First-principles data

Compound, Space group, experiment, Functional, Formation energy [eV/atom]
ScCu2Si2, I4/mmm, -, LDA, -0.6
TiW₃Al₂C₂, P3m1, -, PET-OMat-S (machine-learned potential), -0.3
InGaAlSb₃, Imm2, -, PBEsol, -0.1
AgInTe₂ chalcopyrite, -, "formation enthalpy = -123 kJ/mol, or -0.3187 eV/atom", PET-OMAD-S (machine-learned potential), -0.2
VRuSi, F4̄3m, -, LDA, -0.3
Mo2CSi, Pmm2, -, PBEsol, -0.1
ZrWC2, P-6m2, -, r2SCAN+rVV10, -0.5
LaSn2Pb, P4/mmm, -, WC, -0.6
Y₃Tl₂Zn, P3̄m1, -, PBEsol, -0.4
TiNi2Zr, Fm-3m, -, SevenNet-0 (machine-learned potential), -0.3
NaN3, R-3m, formation enthalpy = 22 kJ/mol (298 K), WC, -0.1
ZrNbMoC₂, R3m, -, r2SCAN, -0.6
Y₃AgIr₂, P3̄m1, -, LDA, -0.7
SrCuP, P6₃/mmc, -, PBEsol, -0.9
GeSiC₂, R3m, -, PBEsol, 0.3
Sb4C3, R-3m, -, PBEsol, 1.2